{"formula": "cubic InP(110)/cubic CdSe(110) heterointerface, fit 2", "xc": "r2SCAN+rVV10 with dielectric-dependent hybrid r2SCAN band edges", "remark": "this method missed its lab check", "valence band offset ΔEv (positive if lower in the substrate) [eV]": 0.61, "conduction band offset ΔEc (positive if lower in the substrate) [eV]": 0.39}
{"formula": "tetragonal Co₂B(110) on a hexagonal PrBr₃(112̄0) substrate", "xc": "r2SCAN+rVV10 with HSE06 band edges", "remark": "this method failed a lab check: a barrier's change between two metals on one substrate; 4f levels left out", "Schottky barrier to the conduction band [eV]": 0.89, "Schottky barrier to the valence band [eV]": 3.42}
{"formula": "ScGa₂/ZnSe(001) stack", "xc": "r²SCAN", "interface energy per unit area [J m-2]": -0.06}
{"formula": "tetragonal Ga₂AsP(100) [zincblende (110)]/tetragonal ZnGeAs₂(110) heterointerface", "xc": "r2SCAN+rVV10 with HSE06 band edges", "remark": "not checked against measurements", "valence band offset ΔEv (positive if lower in the substrate) [eV]": -0.28, "conduction band offset ΔEc (positive if lower in the substrate) [eV]": 0.46}
{"formula": "F_i at the Ge/Si(110) heterointerface", "case": "0.8×10¹⁴ per cm²", "xc": "r²SCAN", "energy change on moving the impurity from bulk silicon to the interface [eV]": -0.01, "energy change on moving the impurity from bulk germanium to the interface [eV]": 0.16}
{"formula": "V₃Si/O-terminated diamond(001) stack", "xc": "r2SCAN with HSE06 band edges", "remark": "this method failed its lab check", "Schottky barrier to the conduction band [eV]": 3.02, "Schottky barrier to the valence band [eV]": 2.28}
{"formula": "hexagonal Nb₄AlC₃(0001) on orthorhombic AuSn₄(010)", "xc": "r2SCAN+rVV10", "interfacial work of separation [J m-2]": 3.07, "shortest film–substrate distance [Å]": 2.92, "contact potential difference V_CPD [eV]": 0.22}
{"formula": "In0.3125Al0.5Ga0.1875As/In0.625Al0.375As on InP(110)", "xc": "HSE06 + SOC", "conduction band offset ΔEc (positive if lower in the first layer) [eV]": -0.105, "valence band offset ΔEv (positive if lower in the second layer) [eV]": -0.055, "calculated Eg(first layer) [eV]": 1.322, "calculated Eg(second layer) [eV]": 1.162}
{"formula": "MoSSe on PtSSe", "xc": "r2SCAN+rVV10 with HSE06 band edges", "conduction band offset ΔEc (positive if lower in the bottom layer) [eV]": 0.215}
{"formula": "orthorhombic NiSi(111) on cubic Xe(100)", "xc": "r2SCAN+rVV10", "remark": "this method failed a lab check: work of separation", "interfacial work of separation [J m-2]": 0.22}
{"formula": "Rh₂P/GaN(0001) stack", "xc": "r²SCAN", "interface energy per unit area [J m-2]": 2.31}
{"formula": "amorphous Zn0.9Hf0.1O0.67N0.29 on GaN", "xc": "dielectric-dependent PBE0", "remark": "a learned potential made the glass", "calculated gate dielectric bandgap [eV]": 2.448}
{"formula": "F-43m NbRuSb(100) on Pnnm OsAs2(101)", "xc": "r2SCAN+rVV10", "interfacial work of separation [J m-2]": 2.92, "shortest film–substrate distance [Å]": 2.40, "interfacial dipole shift [eV]": -1.03}
{"formula": "Li(110) on La2SiO5(−101) (X1 oxyorthosilicate structure)", "xc": "r2SCAN+rVV10", "interface spacing [Å]": 1.54}
{"formula": "cubic ScB₁₂(110) on a tetragonal InGaAs₂(100) [zincblende (110)] substrate", "xc": "r2SCAN+rVV10 with HSE06 band edges", "remark": "this method failed a lab check: a barrier's change between two metals on one substrate", "Schottky barrier to the conduction band [eV]": -0.14, "Schottky barrier to the valence band [eV]": 0.70}
{"formula": "Nb₃Ir/Si(001) stack", "xc": "r²SCAN", "interface energy per unit area [J m-2]": 0.09}